First-principles data

A C atom (bonded to 3 H and C; one of 4 alike) of intact adsorbed Si(OEt)4 on dried a-SiO$_{2}$ slab with a free OH coverage of 1.4 nm⁻² and strained Si exposed at the surface (surface concentration Γ = 0.69 nm⁻²) was studied in r2SCAN on r2SCAN+rVV10 geometries (remark: one small patch, and a learned potential made the glass; the surface is metastable, as it has a lower form; at best metastable, as a reacted form is lower), where its Bader charge of C (ground state) equals 0.07 e, its Bader charge of C (with the core hole, counting its charge) equals -1.09 e, its adsorbate's gain of Bader electrons with the core hole (which overstates the charge transfer) equals 0.05 and its range of the initial-state C 1s shifts over the like atoms (highest less lowest) equals 0.48 eV.